Computed values

gaseous SiCl3(StBu) was studied in PBE0-D3(BJ), where its Si-Cl internuclear separation (center-ligand) equals 2.041 Å, its Si-S internuclear separation (center-ligand) equals 2.092 Å, its IAO net atomic charge on the central silicon atom equals 1.02 e and its net Bader charge on the Si center equals 2.87 e.

the transition state (TS) of SiCl(CH<sub>3</sub>)<sub>3</sub>(g) + cyclo[NHSiH<sub>2</sub>NHSiH<sub>2</sub>](g) → Si(CH<sub>3</sub>)<sub>3</sub>(NHSiH<sub>2</sub>NHSiH<sub>2</sub>Cl)(g) (singlet path; second reactant: a molecular model of a silazane ring of two Si; surface modeled: silicon nitride) was studied in ωB97X-D3(BJ), where its breaking Si–Cl bond length equals 2.43 Å, its Mayer bond order (MBO) of the Si–Cl bond being broken equals 0.61, its breaking Si–N bond length equals 1.82 Å, its Mayer bond order (MBO) of the Si–N bond being broken equals 0.82, its length of the developing silicon–nitrogen bond equals 2.01 Å and its Mayer bond order of the forming Si-N bond equals 0.65.

Within ωB97X-D3(BJ), the entrance-channel complex of the gas-phase BCl<sub>3</sub> + SiH<sub>3</sub>N(CH<sub>3</sub>)<sub>2</sub> → BCl<sub>2</sub>N(CH<sub>3</sub>)<sub>2</sub> + SiH<sub>3</sub>Cl exchange reaction (singlet state) is found to have a separation of the silicon and chlorine atoms between which the reaction forms a bond of 3.07 Å and a Si-Cl Mayer bond order (bond formed by the reaction) of 0.09.

the gas-phase oxidative addition Ru(PhEt) + SiH2Cl2 → Ru(SiH2Cl)(PhEt)Cl (PhEt: ethylbenzene) was studied in ωB97X-D3(BJ), where its Si–Cl bond length (reacting bond, second reactant) equals 2.04 Å, its Si-Cl Mayer BO (reacting bond, reactant 2) equals 1.18 and its Hirshfeld charge on Si in the second reactant equals 0.35 e.

the first-order saddle point on the gas-phase protolysis pathway from SiH<sub>2</sub>Cl<sub>2</sub> + H<sub>2</sub>O<sub>2</sub> to SiH<sub>2</sub>ClOOH + HCl (on the singlet potential energy surface) was studied in ωB97X-D3(BJ), where its breaking Si–Cl bond length equals 2.55 Å, its Mayer bond order (MBO) of the Si–Cl bond being broken equals 0.52, its breaking H–O bond length equals 1.12 Å, its Mayer bond order (MBO) of the H–O bond being broken equals 0.57, its length of the developing silicon–oxygen bond equals 1.81 Å and its Mayer bond order of the forming Si-O bond equals 0.81.

Within ωB97X-D3(BJ), the transition state of the gas-phase ligand exchange VOCl3 + Si2H6 → VH(O)Cl2 + SiH3SiH2Cl (singlet path) is found to have a length of the developing silicon–chlorine bond of 2.37 Å and a Mayer bond order of the forming Si-Cl bond of 0.58.

Within ωB97X-D3(BJ), gaseous SiCl2(py) (name: dichloro(pyridine)silicon) is found to have a center-to-ligand Si-Cl separation of 2.136 Å, a Si–N separation of 2.012 Å, a bond angle ∠(Cl–Si–Cl) of 99 ° and an angle subtended at Si by Cl and N of 92 °.

gaseous SiCl3 (name: silicon trichloride) was studied in ωB97X-D3(BJ), where its center-to-ligand Si-Cl separation equals 2.039 Å and its bond angle ∠(Cl–Si–Cl) equals 109 °.

the gas-phase ligand-exchange TS for WCl<sub>6</sub> + SiH(CH<sub>3</sub>)<sub>3</sub> → WHCl<sub>5</sub> + SiCl(CH<sub>3</sub>)<sub>3</sub> (on the singlet potential energy surface) was studied in ωB97X-D3(BJ), where its length of the developing silicon–chlorine bond equals 2.63 Å and its Mayer bond order of the forming Si-Cl bond equals 0.33.

Within B3LYP-D4/C-PCM, the intermediate in the aqueous cleavage of the Si-Cl bond of SiH(SiH3)2-Cl (a cluster model of silicon after a halogen's etch) by F⁻ (3 further explicit waters, etchant at 1 mol/L, associative path; at this point: adduct) is found to have an internuclear distance of the scissile Si–Cl bond to the leaving group of 2.790 Å, a Si-F bond length (entering group) of 1.707 Å and a new bond–leaving group bond angle of 178 °.

the gas-phase protolysis SiH2Cl2 + H2O2 → SiH2ClOOH + HCl was studied in ωB97X-D3(BJ), where its Si–Cl interatomic distance for the bond that reacts in the first reactant equals 2.04 Å, its first-reactant Mayer bond order for the Si–Cl bond that undergoes reaction equals 1.18, its Hirshfeld charge of Si in the first reactant equals 0.35 e, its H–O bond length (reacting bond, second reactant) equals 0.97 Å and its H-O Mayer BO (reacting bond, reactant 2) equals 0.98.

Within ωB97X-D3(BJ), the transition state (TS) of SiCl(CH<sub>3</sub>)<sub>3</sub>(g) + Si(NH<sub>2</sub>)(OSiH<sub>3</sub>)<sub>3</sub>(g) → Si(CH<sub>3</sub>)<sub>3</sub>(NH<sub>2</sub>)(g) + SiCl(OSiH<sub>3</sub>)<sub>3</sub>(g) (singlet path, step 2 of 2; second reactant: a molecular model of an amino group on oxide; surface modeled: silicon oxynitride) is found to have a separation of the silicon and chlorine atoms between which the reaction forms a bond of 2.70 Å and a Si-Cl Mayer bond order (bond formed by the reaction) of 0.38.